ScIr2Al [Fm-3m]
functional: r2SCAN meta-GGA
net spin moment: 0.00 μB/atom